Computed values

With PET-OMat-S (machine-learned potential), we obtain for Fe1 Ir2 Ni1 Ta2 Zn2 (P-4m2) a min. optical phonon freq. at Γ (imag. as negative) of 101.5 1/cm.

Calculations on Pd3Zn2In (P4/mmm) with r2SCAN yield a formation energy from the elements of -0.6 eV atom⁻¹.